Calculations on 2H-copper(I) ferrite with r2SCAN+U yield a vibrational free energy F_vib at T = 50 K of 61 meV per atom, a vibrational free energy F_vib at T = 100 K of 59 meV per atom, a vibrational free energy F_vib at T = 200 K of 48 meV per atom, a vibrational free energy F_vib at T = 298 K of 29 meV per atom, a vibrational free energy F_vib at T = 600 K of -66 meV per atom and a vibrational free energy F_vib at T = 1000 K of -247 meV per atom. With r²SCAN, we obtain for tetragonal BaSrZn₂F₈ (I4̄) a vibrational free energy F_vib at T = 50 K of 41 meV per atom, a vibrational free energy F_vib at T = 100 K of 37 meV per atom, a vibrational free energy F_vib at T = 200 K of 20 meV per atom, a vibrational free energy F_vib at T = 298 K of -7 meV per atom, a vibrational free energy F_vib at T = 600 K of -130 meV per atom and a vibrational free energy F_vib at T = 1000 K of -351 meV per atom. Calculations on monoclinic CaNb₂F₁₂ (C2) with r2SCAN+rVV10 yield a vibrational free energy F_vib at T = 50 K of 54 meV per atom, a vibrational free energy F_vib at T = 100 K of 51 meV per atom, a vibrational free energy F_vib at T = 200 K of 36 meV per atom, a vibrational free energy F_vib at T = 298 K of 12 meV per atom, a vibrational free energy F_vib at T = 600 K of -98 meV per atom and a vibrational free energy F_vib at T = 1000 K of -300 meV per atom. With r²SCAN, we obtain for monoclinic NdY₃S₆ (P2₁/m) a vibrational free energy F_vib at T = 50 K of 36 meV per atom, a vibrational free energy F_vib at T = 100 K of 33 meV per atom, a vibrational free energy F_vib at T = 200 K of 16 meV per atom, a vibrational free energy F_vib at T = 298 K of -10 meV per atom, a vibrational free energy F_vib at T = 600 K of -134 meV per atom and a vibrational free energy F_vib at T = 1000 K of -356 meV per atom. With r2SCAN+U, we obtain for delafossite copper(I) chromite a vibrational free energy F_vib at T = 50 K of 70 meV per atom, a vibrational free energy F_vib at T = 100 K of 68 meV per atom, a vibrational free energy F_vib at T = 200 K of 59 meV per atom, a vibrational free energy F_vib at T = 298 K of 44 meV per atom, a vibrational free energy F_vib at T = 600 K of -40 meV per atom and a vibrational free energy F_vib at T = 1000 K of -206 meV per atom. Calculations on orthorhombic Eu₂TiO₅ (Pnma) with r²SCAN yield a vibrational free energy F_vib at T = 50 K of 61 meV per atom, a vibrational free energy F_vib at T = 100 K of 59 meV per atom, a vibrational free energy F_vib at T = 200 K of 49 meV per atom, a vibrational free energy F_vib at T = 298 K of 31 meV per atom, a vibrational free energy F_vib at T = 600 K of -61 meV per atom and a vibrational free energy F_vib at T = 1000 K of -239 meV per atom. With r2SCAN+U+rVV10, we obtain for triclinic RbCrCl₃ (P1̄) a vibrational free energy F_vib at T = 50 K of 26 meV per atom, a vibrational free energy F_vib at T = 100 K of 20 meV per atom, a vibrational free energy F_vib at T = 200 K of -5 meV per atom, a vibrational free energy F_vib at T = 298 K of -41 meV per atom, a vibrational free energy F_vib at T = 600 K of -193 meV per atom and a vibrational free energy F_vib at T = 1000 K of -455 meV per atom. Calculations on orthorhombic dipotassium trithionate (Pnma) with r²SCAN yield a vibrational free energy F_vib at T = 50 K of 77 meV per atom, a vibrational free energy F_vib at T = 100 K of 73 meV per atom, a vibrational free energy F_vib at T = 200 K of 58 meV per atom, a vibrational free energy F_vib at T = 298 K of 35 meV per atom, a vibrational free energy F_vib at T = 600 K of -68 meV per atom and a vibrational free energy F_vib at T = 1000 K of -258 meV per atom. Calculations on LaMgPd (P-62m) with r²SCAN yield a vibrational free energy F_vib at T = 50 K of 22 meV per atom, a vibrational free energy F_vib at T = 100 K of 15 meV per atom, a vibrational free energy F_vib at T = 200 K of -12 meV per atom, a vibrational free energy F_vib at T = 298 K of -50 meV per atom, a vibrational free energy F_vib at T = 600 K of -211 meV per atom and a vibrational free energy F_vib at T = 1000 K of -485 meV per atom. Calculations on Ca3TeO6 (R-3) with r²SCAN yield a vibrational free energy F_vib at T = 50 K of 66 meV per atom, a vibrational free energy F_vib at T = 100 K of 65 meV per atom, a vibrational free energy F_vib at T = 200 K of 57 meV per atom, a vibrational free energy F_vib at T = 298 K of 42 meV per atom, a vibrational free energy F_vib at T = 600 K of -40 meV per atom and a vibrational free energy F_vib at T = 1000 K of -205 meV per atom. With r²SCAN, we obtain for monoclinic ZnP₃O₉ (Cc) a vibrational free energy F_vib at T = 50 K of 91 meV per atom, a vibrational free energy F_vib at T = 100 K of 90 meV per atom, a vibrational free energy F_vib at T = 200 K of 81 meV per atom, a vibrational free energy F_vib at T = 298 K of 66 meV per atom, a vibrational free energy F_vib at T = 600 K of -11 meV per atom and a vibrational free energy F_vib at T = 1000 K of -164 meV per atom. With r²SCAN, we obtain for orthorhombic YPd (Cmcm) a vibrational free energy F_vib at T = 50 K of 20 meV per atom, a vibrational free energy F_vib at T = 100 K of 14 meV per atom, a vibrational free energy F_vib at T = 200 K of -12 meV per atom, a vibrational free energy F_vib at T = 298 K of -51 meV per atom, a vibrational free energy F_vib at T = 600 K of -212 meV per atom and a vibrational free energy F_vib at T = 1000 K of -486 meV per atom. Calculations on triclinic CaCrP₂O₇ (P1̄) with r2SCAN+U yield a vibrational free energy F_vib at T = 50 K of 90 meV per atom, a vibrational free energy F_vib at T = 100 K of 89 meV per atom, a vibrational free energy F_vib at T = 200 K of 81 meV per atom, a vibrational free energy F_vib at T = 298 K of 67 meV per atom, a vibrational free energy F_vib at T = 600 K of -7 meV per atom and a vibrational free energy F_vib at T = 1000 K of -157 meV per atom. With r2SCAN+rVV10, we obtain for monoclinic Si₂TeSe₃ (Cm) a vibrational free energy F_vib at T = 50 K of 36 meV per atom, a vibrational free energy F_vib at T = 100 K of 30 meV per atom, a vibrational free energy F_vib at T = 200 K of 8 meV per atom, a vibrational free energy F_vib at T = 298 K of -25 meV per atom, a vibrational free energy F_vib at T = 600 K of -165 meV per atom and a vibrational free energy F_vib at T = 1000 K of -410 meV per atom. With r²SCAN, we obtain for Rb2Li14Pb3O14 (Immm) a vibrational free energy F_vib at T = 50 K of 67 meV per atom, a vibrational free energy F_vib at T = 100 K of 66 meV per atom, a vibrational free energy F_vib at T = 200 K of 57 meV per atom, a vibrational free energy F_vib at T = 298 K of 41 meV per atom, a vibrational free energy F_vib at T = 600 K of -42 meV per atom and a vibrational free energy F_vib at T = 1000 K of -209 meV per atom. Calculations on tetragonal TlCuSe (P4/nmm) with r2SCAN+rVV10 yield a vibrational free energy F_vib at T = 50 K of 12 meV per atom, a vibrational free energy F_vib at T = 100 K of 1 meV per atom, a vibrational free energy F_vib at T = 200 K of -37 meV per atom, a vibrational free energy F_vib at T = 298 K of -86 meV per atom, a vibrational free energy F_vib at T = 600 K of -283 meV per atom and a vibrational free energy F_vib at T = 1000 K of -604 meV per atom. Calculations on cubic Mn₂Co₂₁B₆ (Fm3̄m) with r²SCAN yield a vibrational free energy F_vib at T = 50 K of 49 meV per atom, a vibrational free energy F_vib at T = 100 K of 48 meV per atom, a vibrational free energy F_vib at T = 200 K of 36 meV per atom, a vibrational free energy F_vib at T = 298 K of 16 meV per atom, a vibrational free energy F_vib at T = 600 K of -86 meV per atom and a vibrational free energy F_vib at T = 1000 K of -279 meV per atom. Calculations on orthorhombic BaZn(CN₂)₂ (Pbca) with r²SCAN yield a vibrational free energy F_vib at T = 50 K of 99 meV per atom, a vibrational free energy F_vib at T = 100 K of 96 meV per atom, a vibrational free energy F_vib at T = 200 K of 85 meV per atom, a vibrational free energy F_vib at T = 298 K of 66 meV per atom, a vibrational free energy F_vib at T = 600 K of -22 meV per atom and a vibrational free energy F_vib at T = 1000 K of -190 meV per atom. With r²SCAN, we obtain for monoclinic Cu₂Ru₃O₈ (C2/m) a vibrational free energy F_vib at T = 50 K of 68 meV per atom, a vibrational free energy F_vib at T = 100 K of 67 meV per atom, a vibrational free energy F_vib at T = 200 K of 59 meV per atom, a vibrational free energy F_vib at T = 298 K of 44 meV per atom, a vibrational free energy F_vib at T = 600 K of -37 meV per atom and a vibrational free energy F_vib at T = 1000 K of -200 meV per atom. With r²SCAN, we obtain for wolframite-type ScTaO4 (P2/c) a vibrational free energy F_vib at T = 50 K of 71 meV per atom, a vibrational free energy F_vib at T = 100 K of 69 meV per atom, a vibrational free energy F_vib at T = 200 K of 62 meV per atom, a vibrational free energy F_vib at T = 298 K of 47 meV per atom, a vibrational free energy F_vib at T = 600 K of -34 meV per atom and a vibrational free energy F_vib at T = 1000 K of -195 meV per atom. With r2SCAN+U, we obtain for rhombohedral cobalt fluorosilicate (R3̄) a vibrational free energy F_vib at T = 50 K of 69 meV per atom, a vibrational free energy F_vib at T = 100 K of 68 meV per atom, a vibrational free energy F_vib at T = 200 K of 59 meV per atom, a vibrational free energy F_vib at T = 298 K of 43 meV per atom, a vibrational free energy F_vib at T = 600 K of -41 meV per atom and a vibrational free energy F_vib at T = 1000 K of -207 meV per atom. With r²SCAN, we obtain for AlB2-type yttrium diboride (P6/mmm) a vibrational free energy F_vib at T = 50 K of 75 meV per atom, a vibrational free energy F_vib at T = 100 K of 74 meV per atom, a vibrational free energy F_vib at T = 200 K of 68 meV per atom, a vibrational free energy F_vib at T = 298 K of 56 meV per atom, a vibrational free energy F_vib at T = 600 K of -17 meV per atom and a vibrational free energy F_vib at T = 1000 K of -168 meV per atom. With r²SCAN, we obtain for tetragonal CaCuTeF (P4/nmm) a vibrational free energy F_vib at T = 50 K of 28 meV per atom, a vibrational free energy F_vib at T = 100 K of 23 meV per atom, a vibrational free energy F_vib at T = 200 K of 0.0 meV per atom, a vibrational free energy F_vib at T = 298 K of -33 meV per atom, a vibrational free energy F_vib at T = 600 K of -178 meV per atom and a vibrational free energy F_vib at T = 1000 K of -430 meV per atom. Calculations on triclinic Tl₂Te₃O₇ (P1̄) with r²SCAN yield a vibrational free energy F_vib at T = 50 K of 50 meV per atom, a vibrational free energy F_vib at T = 100 K of 46 meV per atom, a vibrational free energy F_vib at T = 200 K of 27 meV per atom, a vibrational free energy F_vib at T = 298 K of -1 meV per atom, a vibrational free energy F_vib at T = 600 K of -124 meV per atom and a vibrational free energy F_vib at T = 1000 K of -343 meV per atom. Calculations on tetragonal bismuth oxytelluride (I4/mmm) with r²SCAN yield a vibrational free energy F_vib at T = 50 K of 32 meV per atom, a vibrational free energy F_vib at T = 100 K of 26 meV per atom, a vibrational free energy F_vib at T = 200 K of 2 meV per atom, a vibrational free energy F_vib at T = 298 K of -32 meV per atom, a vibrational free energy F_vib at T = 600 K of -178 meV per atom and a vibrational free energy F_vib at T = 1000 K of -431 meV per atom. Calculations on hexagonal SrTiSi₃O₉ (P6̄c2) with r²SCAN yield a vibrational free energy F_vib at T = 50 K of 90 meV per atom, a vibrational free energy F_vib at T = 100 K of 89 meV per atom, a vibrational free energy F_vib at T = 200 K of 81 meV per atom, a vibrational free energy F_vib at T = 298 K of 68 meV per atom, a vibrational free energy F_vib at T = 600 K of -5 meV per atom and a vibrational free energy F_vib at T = 1000 K of -153 meV per atom. Calculations on C12H24Cl2CuMn2N4O8 (P-1) with r2SCAN+rVV10 yield a vibrational free energy F_vib at T = 50 K of 207 meV per atom, a vibrational free energy F_vib at T = 100 K of 206 meV per atom, a vibrational free energy F_vib at T = 200 K of 199 meV per atom, a vibrational free energy F_vib at T = 298 K of 188 meV per atom, a vibrational free energy F_vib at T = 600 K of 136 meV per atom and a vibrational free energy F_vib at T = 1000 K of 29 meV per atom. Calculations on melilite-type Ho₂Be₂SiO₇ with r²SCAN yield a vibrational free energy F_vib at T = 50 K of 90 meV per atom, a vibrational free energy F_vib at T = 100 K of 89 meV per atom, a vibrational free energy F_vib at T = 200 K of 82 meV per atom, a vibrational free energy F_vib at T = 298 K of 70 meV per atom, a vibrational free energy F_vib at T = 600 K of 0.0 meV per atom and a vibrational free energy F_vib at T = 1000 K of -143 meV per atom. Calculations on trigonal silver aluminum diselenide (P3m1) with r²SCAN yield a vibrational free energy F_vib at T = 50 K of 26 meV per atom, a vibrational free energy F_vib at T = 100 K of 19 meV per atom, a vibrational free energy F_vib at T = 200 K of -6 meV per atom, a vibrational free energy F_vib at T = 298 K of -43 meV per atom, a vibrational free energy F_vib at T = 600 K of -199 meV per atom and a vibrational free energy F_vib at T = 1000 K of -464 meV per atom. Calculations on hexagonal HfRuP with r²SCAN yield a vibrational free energy F_vib at T = 50 K of 37 meV per atom, a vibrational free energy F_vib at T = 100 K of 34 meV per atom, a vibrational free energy F_vib at T = 200 K of 17 meV per atom, a vibrational free energy F_vib at T = 298 K of -10 meV per atom, a vibrational free energy F_vib at T = 600 K of -135 meV per atom and a vibrational free energy F_vib at T = 1000 K of -358 meV per atom. Calculations on K2Sb4S7 (C2/c) with r2SCAN+rVV10 yield a vibrational free energy F_vib at T = 50 K of 30 meV per atom, a vibrational free energy F_vib at T = 100 K of 24 meV per atom, a vibrational free energy F_vib at T = 200 K of 2 meV per atom, a vibrational free energy F_vib at T = 298 K of -31 meV per atom, a vibrational free energy F_vib at T = 600 K of -175 meV per atom and a vibrational free energy F_vib at T = 1000 K of -425 meV per atom. Calculations on monoclinic Ag₂Al₂TeS₃ (C2) with r²SCAN yield a vibrational free energy F_vib at T = 50 K of 37 meV per atom, a vibrational free energy F_vib at T = 100 K of 31 meV per atom, a vibrational free energy F_vib at T = 200 K of 11 meV per atom, a vibrational free energy F_vib at T = 298 K of -20 meV per atom, a vibrational free energy F_vib at T = 600 K of -156 meV per atom and a vibrational free energy F_vib at T = 1000 K of -394 meV per atom.